Calculated properties

When cleavage through a sheet of P on Si sites in the (111) plane of Si (space group Fd-3m) (3.9 P per nm² or 1 per 2 primitive cells of the plane, neutral cell, cut between atomic planes 2.36 Å apart) is calculated with r2SCAN, the rigid decohesion energy at an opening of 2.2 Å is 2.099 J/m² and the decohesion energy for complete rigid separation is 2.204 J/m². When vacancy-assisted niobium migration in Ru2Al3 (space group I4/mmm) (starting from Nb on Ru's site and a vacancy of Ru, whose lowest pair has Nb moved to Al's site) is calculated with optB86b-vdW on r2SCAN geometries (remark: the same calculation in r2SCAN missed its lab check; an upper bound), the activation energy of diffusion at a fixed vacancy concentration is 2.83 eV. We ran HSE06 on hexagonal wurtzite ZnO with 8.33% anion-site S doping (stress-free, Zn48O44S4 cell) (remark: not checked against measurements) and found that its static dielectric constant perpendicular to c at fixed strain is 8.44 and its ε_zz (static, z ∥ c) at constant strain is 9.47. We ran r2SCAN+rVV10 on the band of the antisymmetric Hf-N stretch of N bonded to two C and Hf (mixed with the rock of CH3 bonded to N; bend of OH bonded to Hf and Si; one mode per cell) at the reacting site after the step B-O-H* + Hf(NMe2)4 → B-O-Hf(NMe2)3* + HNMe2 (earlier: BCl3 binds at O-H and loses Cl as HCl, then H2O replaces the grafted group's Cl with OH, releasing HCl (twice)) on hydroxylated (101) face of α-cristobalite SiO2 with 4.9 OH nm⁻² present as single silanols (1.6 nm² cell) (remark: not checked against measurements; the product may have lower forms) and found that its absolute IR intensity A per cell (E-field perpendicular to the surface) is 3.7 km/mol. We ran r2SCAN+rVV10 on the band of the bend of OH bonded to Ga and Si (the higher in wavenumber of 2 such; one mode per cell) at the reacting site after the step O-SiH2(NHtBu)* + H2O → O-SiH2(OH)* + tBuNH2 (earlier: SiH2(NHtBu)2 binds at O-H and loses NHtBu as tBuNH2) on a-InGaZnO4 with 6.9 surface OH sites per nm² (1.2 nm² cell) (remark: such values missed their lab check in r2SCAN+rVV10; one small patch, and a learned potential made the glass; the product may have lower forms) and found that its ω_harm is 917 cm⁻¹ and its harmonic wavenumber ν̃ of the deuterated analogue (D instead of H) is 676 cm⁻¹. We ran DD-PBE0 on HSE06 geometries on a magnesium–hydrogen defect pair (Mg_Ga–H_i) in GaAs (charge -1, spin 1/2, about Cs symmetry) (remark: this charge is never the stable one; not fully relaxed) and found that its N↑ − N↓ summed over all As atoms is 0.38 electrons, its N↑ − N↓ summed over all Ga atoms is 0.39 electrons, its N↑ − N↓ summed over all H atoms is 0.21 electrons and its N↑ − N↓ summed over all Mg atoms is 0.03 electrons. We ran r2SCAN on r2SCAN+rVV10 geometries on the reaction Ti-O + NH3 → Ti-NH2 + H-O of one molecule with one Ti-O bond in amorphous SrTiO3 (at one 1.92 Å bond picked as typical, with the attacked Ti bonded to 5 O, and the leaving O to 3 Ti and 2 Sr at angles of 84°, 92°, 102° and 114° to the bond) (remark: not checked against measurements; a learned potential made the glass; other bonds change too; the search is unsure in glasses with a metal) and found that its pre-reaction complex (PRC) formation energy from the free gas molecule and the empty glass host is 1.19 eV. When an ordered monolayer of the alcohol C12H26O (R-OH → RO* + ½ H2, R = dodecyl) on bare Pt(111) (4.28 molecules per nm², 2 per cell) is calculated with BEEF-vdW on rev-vdW-DF2 geometries (remark: this kind of calculation missed its lab check; such changes were mostly too negative), the Φ_coated − Φ_uncoated is -0.86 eV. When the band of the antisymmetric Mo-F stretch of F bonded to Mo (one mode per cell) at the reacting site before the step O-MoF5* + H2O → O-MoF4(OH)* + HF (earlier: MoF6 binds at O-H and loses F as HF) on hydroxylated monoclinic HfO2(-111), with 2.3 terminal OH and 2.3 bridging OH per nm² (1.3 nm² cell) is calculated with PBEsol (remark: not checked against measurements; other bonds also changed, which the equation doesn't show), the absolute IR intensity A per cell (E-field perpendicular to the surface) is 0.0 km/mol. We ran r2SCAN on iron incorporated on the silicon sublattice (Fe_Si) in zinc-blende Ge0.5Si0.5 (space group F-43m) (ordered model, charge -2, 4 unpaired electrons) and found that its smallest eigenvalue of the on-site force-constant matrix of Fe is 10.3 eV/Å², its intermediate principal on-site spring constant k_mid of iron is 10.9 eV/Å² and its on-site spring constant k_max of iron in the direction of greatest stiffness is 10.9 eV/Å². When H-decorated O vacancy near the interface of amorphous La2O3 on amorphous SiO2 (0.3 Å into the amorphous SiO2 from interface 1) is calculated with HSE06 (remark: one site in one model; the passivant doesn't stay bonded at the defect; its depth differs with its charge), the spin-only total magnetic moment of the supercell, charge state +3 is 0.00 Bohr magnetons, the nearest-neighbour distance of the H atom (H–O), q = +3 is 0.980 Å and the net atomic charge on the H atom from IAO population analysis, charge state +3 is 0.39 e. When Pt(CH2CHCH2)2* on Si-terminated PtSi(011) (b < a < c) at a preadsorbed Pt coverage of 17.7 nm⁻² (1.58 nm² cell) is calculated with optB88-vdW//rev-vdW-DF2 (remark: the same calculation in rev-vdW-DF2 missed its lab check on clean surfaces; the surface itself rearranges; it binds differently on the clean surface), the change in adsorption energy relative to the clean surface (positive = weaker binding) is 0.57 eV. We ran r2SCAN on a Ga atom (bonded to 4 O; 2.94 Å from the defect) at an O vacancy (charge +2; the missing O was bonded to 3 In; nearest metals In at 2.3 Å, In at 2.6 Å, Ga at 2.9 Å, In at 3.3 Å and Ga at 3.4 Å) in non-crystalline In-Ga oxide of metal composition In:Ga = 2:1 (remark: not checked against measurements; a learned potential made the glass; without the cell's charged background, about 0.2 eV higher per unit of positive charge; with the core hole its sign may differ) and found that its ΔE_B(Ga 1s, initial state) with respect to the pristine-film Ga average is -0.10 eV and its initial-state ΔBE(Ga 1s) vs. the same atom without the defect is 0.17 eV. We ran ωB97M-V/SMD//B3LYP-D4 on GeH(SiH3)(OH)-SiH3 + NH4⁺/F⁻ (aqueous Ge–Si cleavage, SiGe cluster model) (3 further explicit waters, etchant at 1 mol/L, its parts already together, direct path with no adduct) (remark: this method missed its lab check; rough, as its top isn't a saddle; ωB97M-V's barriers for Ge and SiGe are far above those from measured etch rates) and found that its gas-phase electronic contribution to the activation free energy at 25 °C is 90.9 kJ/mol, its implicit solvation contribution to the free energy barrier at 25 °C is -9.6 kJ/mol, its ΔZPVE term in ΔG‡ (25 °C) is 1.4 kJ/mol, its thermal enthalpy contribution to ΔG‡ at 25 °C is 0.4 kJ/mol and its contribution of the entropy of activation to ΔG‡ at 25 °C (−TΔS‡) is 52.1 kJ/mol. When the thermal ALD cycle RuH2(PF3)4 → purge → Al(C2H5)3 → purge for RuAl on the Al/Ru-terminated (110) surface of RuAl (doses: 10 Pa for 2 s then 100 Pa for 10 s, with 5 s purges) is calculated with a mean-field microkinetic model on r2SCAN+rVV10//rev-vdW-DF2 (worse than guessing on published processes) (remark: this model missed its lab check; growth from the precursor alone may be false; the slab's lower magnetic state isn't used; no growth of RuAl, with solid AlF3 favoured; that may be false, as this functional puts deposition too far uphill), the net growth per cycle (GPC) of Al at 100 °C is 0.00 atoms/nm² and the net growth per cycle (GPC) of Ru at 100 °C is 0.00 atoms/nm². When initially bare Pd(100), after adsorbing 0.8 Cl per nm² (1.21 nm² cell) is calculated with r2SCAN+rVV10 (remark: its electronic state is in doubt; r2SCAN+rVV10's magnetism here may be an artefact; this method missed its lab check on level shifts), the work function Φ is 5.20 eV and the Φ(modified) − Φ(unmodified) is 0.07 eV. When Co on Al's site in wurtzite AlN (space group P63mc) (charge -1, spin 3/2, about C3v symmetry, nucleus: Al with 4 N at 1.89 Å, 4.99 Å from the atom with the most spin) is calculated with DD-PBE0 on HSE06 geometries (remark: the isotropic part lacks core polarization), the ²⁷Al isotropic hyperfine coupling constant is 1.06 MHz and the ²⁷Al dipolar hyperfine coupling b (A_∥ = a_iso + 2b) is 0.25 MHz. When the reaction IrCl(CO)* → IrCl* + CO* on Si-terminated IrSi(011) (axes b < a < c) precovered with 2.5 Cl per nm² (1.57 nm² cell) is calculated with harmonic transition-state theory on RPBE//rev-vdW-DF2, the lg(k_rev/s⁻¹) at 300 °C, site-normalised, unit coverages is 10.5. When an O atom (bonded to 2 In and 2 Zn; 2.68 Å from the defect) at interstitial H (charge -1; as a hydroxyl; nearest metals Zn at 2.3 Å, In at 2.5 Å, Zn at 2.5 Å, Zn at 2.7 Å and In at 3.0 Å) in non-crystalline In-Zn oxide of metal composition In:Zn = 1:1 is calculated with HSE06 on r2SCAN geometries (remark: such values missed their lab check; a learned potential made the glass; it may ionize in a larger cell; metals trap two of the electrons, and in HSE06 such forms are almost never as stable as charge +1; includes a lasting rearrangement of the glass), the nuclear quadrupole coupling constant C_Q of ¹⁷O is 2.66 MHz. We ran BEEF-vdW on rev-vdW-DF2 geometries on an ordered monolayer of the amine C6H7N (R-NH2 → RNH2*, R = phenyl) on pristine tetragonal W2N (001), isostructural with β-Mo2N (3.64 molecules per nm², 2 per cell) (remark: not checked against measurements) and found that its bare-surface work function Φ_0 is 4.18 eV. We ran RPBE on CuAl2 (space group I4/mcm) (C16 structure, in shear on (110) along [1-11], other stresses relaxed) and found that its true stress in shear at 1.4% strain is 0.61 GPa, its true stress in shear at 3.5% strain is 1.43 GPa, its true stress in shear at 7% strain is 2.79 GPa, its true stress in shear at 10.5% strain is 3.61 GPa, its true stress in shear at 14% strain is 4.86 GPa and its true stress in shear at 17.5% strain is 5.59 GPa. We ran HSE06 on r2SCAN+rVV10 geometries on Mg-substituted wurtzite ZnS (25% cation-site substitution) (stress-free, one quasi-random Zn36Mg12S48 cell, uniform polarization reversal through the layered hexagonal structure) and found that its calculated band gap E_g (at the transition state) is 2.73 eV. We ran r2SCAN on C on As's site next to interstitial H in cubic BAs (space group F-43m) (charge 0) (remark: such values missed their lab check, which had only other elements; one k-point can split like atoms by about 0.3 eV) and found that its B 1s ΔBE (initial state, defective minus perfect crystal, 3-atom average at 1.9 Å from the defect center) is 0.20 eV, its B 1s E_B(defective) − E_B(pristine) in the initial-state picture for an atom 2.0 Å from the defect centre is 0.63 eV and its B 1s E_B(defective) − E_B(pristine) in the initial-state picture for an atom 4.0 Å from the defect centre is -0.14 eV. When a C atom (in C6H16N, which has no bond to the surface; bonded to 2 H, N and C; one of 3 alike) of reacted NEt3 (turned into C6H16N (with H from the slab, with no bond to the surface)) on anatase TiO2(001) hydroxylated to 4.7 terminal OH groups/nm² (coverage 0.78 per nm²) is calculated with HSE06 ΔSCF on r2SCAN+rVV10 geometries (remark: the real surface's full reconstruction is left out; other products may be lower), the C 1s core-level binding energy (CLBE, from the surface's pre-adsorption vacuum level, aligned to one measured peak) is 292.38 eV. When interstitial carbon near the 4H-SiC(1-100)/SiO2 interface (6.2 Å into the 4H-SiC from interface 2, bonded to 1 C + 2 Si at charge +2, bonded to 4 Si at charge -2) is calculated with r2SCAN (remark: one site in one model; the same calculation in HSE06 missed its lab check), the trap energy E_T − E_V for the +2/+1 transition, with E_V of 4H-SiC is 0.45 eV and the trap energy E_T − E_V for the +1/0 transition, with E_V of 4H-SiC is 1.12 eV. We ran RPBE//rev-vdW-DF2 on the reaction Ru(PhEt)(chd)* → Ru(chd)* + PhEt* on Ru(10-15) precovered with 5.9 O per nm² (1.69 nm² cell, PhEt: ethylbenzene, chd: 1,3-cyclohexadiene) (remark: a bond is so stretched that an adsorbate may be little more than its pieces; the layer rearranges into a higher form than its reference, and a lower one may exist; the search may have missed a lower arrangement of the layer; the reactant is unbound in this method, so this means little; the top lies below the separated reactants or products) and found that its transition-state energy relative to the adsorbed reactant is -0.34 eV. We ran HSE06 on Ca on Al's site next to interstitial Cu in α-Al2O3 (space group R-3c) (in its lowest form at each charge) (remark: not checked against measurements) and found that its lowest principal value of the force dipole tensor at defect charge q = 0 (positive when it dilates the crystal) is 32.2 eV, its second-largest principal component of the elastic dipole tensor for charge state 0 (positive if the defect expands the lattice) is 37.6 eV and its largest principal value of the elastic dipole tensor in charge state 0 (positive for lattice expansion) is 37.6 eV. We ran PBEsol on the perovskite modification of NaTaO3 ((110) film at 0% biaxial strain, space group P-1, pseudocubic axes a ≤ b, single domain at 0 K and fixed strain) (remark: the same calculation in r2SCAN+rVV10 missed its lab check; the soft mode is very sensitive to the pseudopotentials) and found that its out-of-plane ε_r between E = −1 and +1 MV/cm is 140, its electric-field-induced polarisation normal to the film plane at 1 MV/cm is 12.29 μC/cm² and its out-of-plane energy storage density at 1 MV/cm is 5.57 J/cm³. When cubic SrTiO3 (Pm-3m) with Cl on 2.08% of the O sites (1.0×10²¹ cm⁻³) (periodic array of neutral dopants, at the undoped r2SCAN lattice, no spin-orbit coupling) is calculated with LAK on r2SCAN geometries (remark: the same calculation in HSE06 missed its lab check; forms that distort the whole host were lower), the E_F − E_V is 2.757 eV, the m*_e,opt is 0.776 m_0 and the plasma energy E_p without background dielectric screening is 1.36 eV. When an O atom (bonded to 2 In and 2 Zn at 1.95 to 2.12 Å) in non-crystalline In-Zn oxide of metal composition In:Zn = 1:3 (defect-free, quenched sample 5) is calculated with r2SCAN (remark: such values missed their lab check; a learned potential made the glass), the nuclear quadrupole coupling constant C_Q of ¹⁷O is -2.47 MHz and the quadrupolar asymmetry is 0.60. We ran ωB97X-D3(BJ) on the gas-phase SiH(OCH3)3···BH3 adduct formed prior to ligand exchange to SiH2(OCH3)2 and BH2OCH3 (singlet) and found that its B–O distance (bond formed in the reaction) is 1.64 Å and its B-O Mayer bond order (bond formed by the reaction) is 0.49. When a fluorine–hafnium defect pair (F_O–Hf_Y) in cubic Y2O3 (space group Ia-3) (charge 0, on the Y site with 6 O at 2.25 to 2.33 Å) is calculated with r2SCAN, the net atomic charge from Bader analysis for one Y atom 2.1 Å from the center of the defect is 2.15 e, the net atomic charge from Bader analysis for one Y atom 2.4 Å from the center of the defect is 2.11 e, the net atomic charge from Bader analysis for one O atom 2.4 Å from the center of the defect is -1.47 e, the net atomic charge from Bader analysis for one Y atom 2.9 Å from the center of the defect is 2.08 e, the mean Bader charge on 2 O atoms at 2.9 Å from the defect centre is -1.45 e and the mean Bader charge on 2 O atoms at 3.1 Å from the defect centre is -1.46 e.